Task: estimate the harmonic transition-state theory on rev-vdW-DF2 result for the reaction Ir(CH2CHCH2)2* + O* → Ir(CH2CHCH2)(CH2CCH2)* + OH* on Ir(211) (remark: this method missed its lab check on barriers).
Answer: log10 of the forward rate coefficient in s⁻¹ per surface site at 200 °C, for unit coverages of the reactants -4.2, log10 of the forward rate coefficient in s⁻¹ per surface site at 300 °C, for unit coverages of the reactants -1.4, log10 of the forward rate coefficient in s⁻¹ per surface site at 400 °C, for unit coverages of the reactants 0.6 and log10(k_rev/s⁻¹) at 300 °C, per site at unit coverages -2.5

Q: What does harmonic transition-state theory on r2SCAN+rVV10//rev-vdW-DF2 give for the reaction Al(CH3CH(CH2)CH3)2(Cp)* → Al(CH3CH(CH2)CH3)2* + (Cp)* on Al-terminated Al3Ta(110) (remark: the same calculation in rev-vdW-DF2 missed its lab check on barriers; the barrier may be too low, as DFT didn't follow the whole path)?
A: The base-10 logarithm of the forward reaction rate constant in s⁻¹ at 200 °C is 11.4, the base-10 logarithm of the forward reaction rate constant in s⁻¹ at 300 °C is 11.7, the base-10 logarithm of the forward reaction rate constant in s⁻¹ at 400 °C is 11.8, the log10(k_rev/s⁻¹) at 300 °C, per site at unit coverages is 4.9 and the common logarithm of the reaction probability per molecule striking the surface from the gas at 300 °C is 0.0.

Q: What does harmonic transition-state theory on r2SCAN+rVV10//rev-vdW-DF2 give for the reaction Rh(EtCp)(CO)2* → Rh(EtCp)(CO)* + CO* on Rh(111) (remark: the same calculation in rev-vdW-DF2 missed its lab check on barriers; it probably has a faster way to split; the slab's lower magnetic state isn't used)?
A: The base-10 logarithm of the forward reaction rate constant in s⁻¹ at 200 °C is 12.8, the base-10 logarithm of the forward reaction rate constant in s⁻¹ at 300 °C is 12.8, the base-10 logarithm of the forward reaction rate constant in s⁻¹ at 400 °C is 12.8, the log10(k_rev/s⁻¹) at 300 °C, per site at unit coverages is 7.4 and the common logarithm of the reaction probability per molecule striking the surface from the gas at 300 °C is 0.0.

Task: estimate the harmonic transition-state theory on r2SCAN+rVV10//rev-vdW-DF2 result for the reaction Ru(EtCp)(dmpd)* → Ru(cyclo[C(CHCH3)CHCHCHCH])(dmpd)* + H* on Ru(0001) precovered with 7.5 NH per nm² (1.59 nm² cell, dmpd: 2,4-dimethylpentadienyl) (remark: the same calculation in rev-vdW-DF2 missed its lab check on clean surfaces' barriers; may be too fast, as any rise to the separated fragments isn't counted).
Answer: base-10 logarithm of the forward reaction rate constant in s⁻¹ at 200 °C 5.4, base-10 logarithm of the forward reaction rate constant in s⁻¹ at 300 °C 6.6 and base-10 logarithm of the forward reaction rate constant in s⁻¹ at 400 °C 7.4

Task: estimate the harmonic transition-state theory on RPBE//rev-vdW-DF2 result for MoO2F* → MoOF* + O* on Mo(321).
Answer: base-10 logarithm of the forward reaction rate constant in s⁻¹ at 200 °C 6.8, base-10 logarithm of the forward reaction rate constant in s⁻¹ at 300 °C 8.0, base-10 logarithm of the forward reaction rate constant in s⁻¹ at 400 °C 8.8 and log10(k_rev/s⁻¹) at 300 °C, per site at unit coverages 4.9

Task: estimate the harmonic transition-state theory on rev-vdW-DF2 result for the reaction TiCl4* + SiCl3* → TiCl3* + SiCl4* on Si-terminated C54-TiSi2(111) (remark: this method missed its lab check on barriers; further bonds break past the saddle).
Answer: log10 of the forward rate coefficient in s⁻¹ per surface site at 200 °C, for unit coverages of the reactants 1.9, log10 of the forward rate coefficient in s⁻¹ per surface site at 300 °C, for unit coverages of the reactants 3.9, log10 of the forward rate coefficient in s⁻¹ per surface site at 400 °C, for unit coverages of the reactants 5.2 and log10(k_rev/s⁻¹) at 300 °C, per site at unit coverages 9.3

Task: estimate the harmonic transition-state theory on rev-vdW-DF2 result for the reaction CH2N* → HCN* + H* on Si-terminated PtSi(011) (axes b < a < c) (remark: this method missed its lab check on barriers).
Answer: base-10 logarithm of the forward reaction rate constant in s⁻¹ at 200 °C 2.7, base-10 logarithm of the forward reaction rate constant in s⁻¹ at 300 °C 4.5, base-10 logarithm of the forward reaction rate constant in s⁻¹ at 400 °C 5.7 and log10(k_rev/s⁻¹) at 300 °C, per site at unit coverages 5.8

Task: estimate the harmonic transition-state theory on optB88-vdW//rev-vdW-DF2 result for cleavage of hydrogen from surface-bound N(CH3)3, with CH3N(CH2)CH3 and H both staying adsorbed, on Al3Ti(110) terminated by aluminum (remark: the same calculation in rev-vdW-DF2 missed its lab check on barriers).
Answer: base-10 logarithm of the forward reaction rate constant in s⁻¹ at 200 °C -2.8, base-10 logarithm of the forward reaction rate constant in s⁻¹ at 300 °C -0.1, base-10 logarithm of the forward reaction rate constant in s⁻¹ at 400 °C 1.9 and common logarithm of the reaction probability per molecule striking the surface from the gas at 300 °C -7.9

Q: What does harmonic transition-state theory on RPBE//rev-vdW-DF2 give for the reaction Si2H6* → 2 SiH3* on Si-terminated tetragonal WSi2(112) (remark: the reactant is unbound in this method, so this means little)?
A: The base-10 logarithm of the forward reaction rate constant in s⁻¹ at 200 °C is 4.5, the base-10 logarithm of the forward reaction rate constant in s⁻¹ at 300 °C is 5.8 and the base-10 logarithm of the forward reaction rate constant in s⁻¹ at 400 °C is 6.7.

Task: estimate the harmonic transition-state theory on r2SCAN+rVV10//rev-vdW-DF2 result for the *SiH3OCH(CH2N(CH3)2)(CH3) → *dmap + *SiH3 step on nickel (111) (dmap: 1-dimethylamino-2-propoxide) (remark: the same calculation in rev-vdW-DF2 missed its lab check on barriers; the path may rise further; it probably has a faster way to split; only an estimate, as no saddle converged; further bonds break past the saddle).
Answer: base-10 logarithm of the forward reaction rate constant in s⁻¹ at 200 °C 10.1, base-10 logarithm of the forward reaction rate constant in s⁻¹ at 300 °C 10.4, base-10 logarithm of the forward reaction rate constant in s⁻¹ at 400 °C 10.7, log10(k_rev/s⁻¹) at 300 °C, per site at unit coverages -6.7 and common logarithm of the reaction probability per molecule striking the surface from the gas at 300 °C 0.0

Task: estimate the harmonic transition-state theory on rev-vdW-DF2 result for the bond-breaking step that turns adsorbed Al(CH3)3Cl into adsorbed Al(CH3)3 plus chlorine adatom on Al/Sc-terminated Al3Sc(111) (remark: this method missed its lab check on barriers; an adsorbate has partly split; the path may rise further; only an estimate, as no saddle converged).
Answer: base-10 logarithm of the forward reaction rate constant in s⁻¹ at 200 °C 10.8, base-10 logarithm of the forward reaction rate constant in s⁻¹ at 300 °C 11.0 and base-10 logarithm of the forward reaction rate constant in s⁻¹ at 400 °C 11.1

Task: estimate the harmonic transition-state theory on rev-vdW-DF2 result for the elementary step CHNH2* → CNH2* + H* on the Ru/Si-terminated (110) surface of RuSi in the CsCl structure type (remark: this method missed its lab check on barriers).
Answer: base-10 logarithm of the forward reaction rate constant in s⁻¹ at 200 °C 8.2, base-10 logarithm of the forward reaction rate constant in s⁻¹ at 300 °C 8.8, base-10 logarithm of the forward reaction rate constant in s⁻¹ at 400 °C 9.3 and log10(k_rev/s⁻¹) at 300 °C, per site at unit coverages 9.2

Q: What does harmonic transition-state theory on RPBE//rev-vdW-DF2 give for the reaction MoO2(HBr)(NH)* → MoO2(NH)* + HBr* on Mo/N-terminated β-Mo2N(001) (remark: only an estimate, as no saddle converged)?
A: The base-10 logarithm of the forward reaction rate constant in s⁻¹ at 200 °C is 7.0, the base-10 logarithm of the forward reaction rate constant in s⁻¹ at 300 °C is 8.1, the base-10 logarithm of the forward reaction rate constant in s⁻¹ at 400 °C is 8.9 and the log10(k_rev/s⁻¹) at 300 °C, per site at unit coverages is 7.8.

Task: estimate the harmonic transition-state theory on RPBE//rev-vdW-DF2 result for the elementary step (CH3)3CNH* → (CH3)3CN* + H* on Si-terminated MoSi2(10-11) (hexagonal phase).
Answer: base-10 logarithm of the forward reaction rate constant in s⁻¹ at 200 °C 5.6, base-10 logarithm of the forward reaction rate constant in s⁻¹ at 300 °C 7.0, base-10 logarithm of the forward reaction rate constant in s⁻¹ at 400 °C 8.0 and log10(k_rev/s⁻¹) at 300 °C, per site at unit coverages 7.1

Task: estimate the harmonic transition-state theory on r2SCAN+rVV10//rev-vdW-DF2 result for cleavage of hydrogen from surface-bound SiH2Cl2, with SiHCl2 and H both staying adsorbed, on TaSi2(10-12) terminated by silicon (remark: the same calculation in rev-vdW-DF2 missed its lab check on barriers).
Answer: base-10 logarithm of the forward reaction rate constant in s⁻¹ at 200 °C 12.9, base-10 logarithm of the forward reaction rate constant in s⁻¹ at 300 °C 13.0, base-10 logarithm of the forward reaction rate constant in s⁻¹ at 400 °C 13.0, log10(k_rev/s⁻¹) at 300 °C, per site at unit coverages 8.8 and common logarithm of the reaction probability per molecule striking the surface from the gas at 300 °C 0.0

Task: estimate the harmonic transition-state theory on r2SCAN+rVV10//rev-vdW-DF2 result for the reaction SiClOC(CH3)(CHC(CH3)(O))* → acac* + SiCl* on Co/Si-terminated CoSi(100) (acac: acetylacetonate) (remark: the same calculation in rev-vdW-DF2 missed its lab check on barriers; the saddle has no imaginary mode on a rigid slab; the slab's lower magnetic state isn't used).
Answer: base-10 logarithm of the forward reaction rate constant in s⁻¹ at 200 °C 7.1, base-10 logarithm of the forward reaction rate constant in s⁻¹ at 300 °C 8.1, base-10 logarithm of the forward reaction rate constant in s⁻¹ at 400 °C 8.9 and log10(k_rev/s⁻¹) at 300 °C, per site at unit coverages 10.8

Task: estimate the harmonic transition-state theory on optB88-vdW//rev-vdW-DF2 result for WBr(ad) + H(ad) → W(ad) + HBr(ad) on W(110) (remark: the same calculation in rev-vdW-DF2 missed its lab check on barriers; a lower minimum lies just before the saddle).
Answer: log10 of the forward rate coefficient in s⁻¹ per surface site at 200 °C, for unit coverages of the reactants -13.6, log10 of the forward rate coefficient in s⁻¹ per surface site at 300 °C, for unit coverages of the reactants -8.9 and log10 of the forward rate coefficient in s⁻¹ per surface site at 400 °C, for unit coverages of the reactants -5.5

Task: estimate the harmonic transition-state theory on rev-vdW-DF2 result for scission of CoI* into Co* and I* on a CoAl(110) surface exposing both Al and Co (remark: this method missed its lab check on barriers; the program warned about an electronic state; no saddle, as the path falls straight to the products).
Answer: base-10 logarithm of the forward reaction rate constant in s⁻¹ at 200 °C 10.7, base-10 logarithm of the forward reaction rate constant in s⁻¹ at 300 °C 10.9, base-10 logarithm of the forward reaction rate constant in s⁻¹ at 400 °C 11.1 and log10(k_rev/s⁻¹) at 300 °C, per site at unit coverages 8.8

Task: estimate the harmonic transition-state theory on optB88-vdW//rev-vdW-DF2 result for the dissociation of SiHN(C(CH3)(NCH3))(CH3)* into Me-amd* and SiH* on Cu(111) (Me-amd: N,N'-dimethylacetamidinate) (remark: the same calculation in rev-vdW-DF2 missed its lab check on barriers).
Answer: base-10 logarithm of the forward reaction rate constant in s⁻¹ at 200 °C 7.8, base-10 logarithm of the forward reaction rate constant in s⁻¹ at 300 °C 8.7, base-10 logarithm of the forward reaction rate constant in s⁻¹ at 400 °C 9.3 and log10(k_rev/s⁻¹) at 300 °C, per site at unit coverages 10.9

Q: What does harmonic transition-state theory on r2SCAN+rVV10//rev-vdW-DF2 give for Al(CH2CHCH2)(CH3)2(ads) → Al(CH2CHCH2)(CH3)(ads) + CH3(ads) on mixed-terminated (Al/Ir) IrAl(110) (remark: the same calculation in rev-vdW-DF2 missed its lab check on barriers; close to its periodic image, so may depend on the cell's size)?
A: The base-10 logarithm of the forward reaction rate constant in s⁻¹ at 200 °C is 10.7, the base-10 logarithm of the forward reaction rate constant in s⁻¹ at 300 °C is 11.1, the base-10 logarithm of the forward reaction rate constant in s⁻¹ at 400 °C is 11.5, the log10(k_rev/s⁻¹) at 300 °C, per site at unit coverages is 8.4 and the common logarithm of the reaction probability per molecule striking the surface from the gas at 300 °C is 0.0.

Task: estimate the harmonic transition-state theory on optB88-vdW//rev-vdW-DF2 result for the reaction Ta(NH2)Cp(CO)* → TaCp(CO)* + NH2* on N-terminated ε-TaN(10-11) (remark: the same calculation in rev-vdW-DF2 missed its lab check on barriers).
Answer: base-10 logarithm of the forward reaction rate constant in s⁻¹ at 200 °C 5.8, base-10 logarithm of the forward reaction rate constant in s⁻¹ at 300 °C 7.1, base-10 logarithm of the forward reaction rate constant in s⁻¹ at 400 °C 8.1 and log10(k_rev/s⁻¹) at 300 °C, per site at unit coverages 0.9

Q: What does harmonic transition-state theory on RPBE//rev-vdW-DF2 give for the bond-breaking step that turns adsorbed CH2CCHCCH2 into adsorbed CH2CCHCCH plus hydrogen adatom on Al/Rh-terminated RhAl(110) (remark: the barrier may be far too high, as the path may not begin at the reactant's lowest pose)?
A: The base-10 logarithm of the forward reaction rate constant in s⁻¹ at 200 °C is 5.6, the base-10 logarithm of the forward reaction rate constant in s⁻¹ at 300 °C is 6.9, the base-10 logarithm of the forward reaction rate constant in s⁻¹ at 400 °C is 7.9 and the log10(k_rev/s⁻¹) at 300 °C, per site at unit coverages is 7.2.

Task: estimate the harmonic transition-state theory on RPBE//rev-vdW-DF2 result for the reaction CH2N(C)CH2* → CH2NC* + CH2* on Ni-terminated δ-Ni2Si(100) (axes b < a < c).
Answer: base-10 logarithm of the forward reaction rate constant in s⁻¹ at 200 °C 4.3, base-10 logarithm of the forward reaction rate constant in s⁻¹ at 300 °C 6.0, base-10 logarithm of the forward reaction rate constant in s⁻¹ at 400 °C 7.3 and log10(k_rev/s⁻¹) at 300 °C, per site at unit coverages -1.8

Q: What does harmonic transition-state theory on RPBE//rev-vdW-DF2 give for the reaction AlH3(N(CH3)3)* → AlH2(N(CH3)3)* + H* on Al-terminated θ-CuAl2(001) precovered with 1.1 acac per nm² (1.83 nm² cell, acac: acetylacetonate) (remark: may be too fast, as any rise to the separated fragments isn't counted)?
A: The base-10 logarithm of the forward reaction rate constant in s⁻¹ at 200 °C is 7.5, the base-10 logarithm of the forward reaction rate constant in s⁻¹ at 300 °C is 8.5, the base-10 logarithm of the forward reaction rate constant in s⁻¹ at 400 °C is 9.3 and the log10 of the probability of reaction per impinging gas molecule at 300 °C, provided the layer does not block it is -3.0.

Q: What does harmonic transition-state theory on RPBE//rev-vdW-DF2 give for the reaction SiBr2CH3* → CH3* + SiBr2* on Si-terminated NbSi2(10-12)?
A: The base-10 logarithm of the forward reaction rate constant in s⁻¹ at 200 °C is 1.5, the base-10 logarithm of the forward reaction rate constant in s⁻¹ at 300 °C is 3.4, the base-10 logarithm of the forward reaction rate constant in s⁻¹ at 400 °C is 4.7 and the log10(k_rev/s⁻¹) at 300 °C, per site at unit coverages is 4.2.

Task: estimate the harmonic transition-state theory on r2SCAN+rVV10//rev-vdW-DF2 result for CH3O* → HCHO* + H* on Co(0001) (remark: the same calculation in rev-vdW-DF2 missed its lab check on barriers).
Answer: base-10 logarithm of the forward reaction rate constant in s⁻¹ at 200 °C 4.4, base-10 logarithm of the forward reaction rate constant in s⁻¹ at 300 °C 5.9, base-10 logarithm of the forward reaction rate constant in s⁻¹ at 400 °C 6.9 and log10(k_rev/s⁻¹) at 300 °C, per site at unit coverages 8.9